DFT results

According to PBE0-D3(BJ)//ωB97X-D3(BJ), the gas-phase ion-pair formation e⁻ + SiMe2I2 → SiMeI2⁺ + CH3⁻ + e⁻ (remark: not checked against measurements) has a 0 K thermochemical threshold energy of 10.72 eV.
At the ωB97M-V//ωB97X-D3(BJ) level, the gas-phase dissociative electron attachment e⁻ + TaF4(SMe) → TaF3(SMe)⁻ + F (remark: not checked against measurements) shows a 0 K thermochemical threshold energy of 4.32 eV.
According to PBE0-D3(BJ)//ωB97X-D3(BJ), the gas-phase ion-pair formation e⁻ + nBuSH → CH3CH2CH2CHSH⁺ + H⁻ + e⁻ (parent molecule: 1-butanethiol) (remark: not checked against measurements) has a 0 K thermochemical threshold energy of 9.96 eV.
At the B2GP-PLYP-D3(BJ)//ωB97X-D3(BJ) level, the gas-phase dissociative ionization e⁻ + FeCl(CO)2 → FeCl(CO)⁺ + CO + 2 e⁻ (remark: not checked against measurements; a ground state's spin is unsure; spin-contaminated) shows a 0 K thermochemical threshold energy of 8.80 eV.
According to ωB97M-V//ωB97X-D3(BJ), the gas-phase dissociative ionization e⁻ + AlH2(NHMe) → AlH(NHMe) + H⁺ + 2 e⁻ (remark: not checked against measurements) has a 0 K thermochemical threshold energy of 17.18 eV.
At the r2SCAN-D4//ωB97X-D3(BJ) level, the gas-phase dissociative electron attachment e⁻ + ZrF4(py) → ZrF3(py) + F⁻ (py: pyridine) (remark: not checked against measurements) shows a 0 K thermochemical threshold energy of 3.06 eV.
According to B2GP-PLYP-D3(BJ)//ωB97X-D3(BJ), dissociative electron ionisation of an isolated RuH(PF<sub>3</sub>)<sub>4</sub> molecule into Ru(PF<sub>3</sub>)<sub>4</sub>⁺, atomic hydrogen and 2 outgoing electrons (remark: not checked against measurements) has a 0 K thermochemical threshold energy of 10.40 eV.
According to ωB97M-V//ωB97X-D3(BJ), the gas-phase dissociative ionization e⁻ + SiCl2(CO) → SiCl(CO)⁺ + Cl + 2 e⁻ (remark: not checked against measurements) has a 0 K thermochemical threshold energy of 11.26 eV.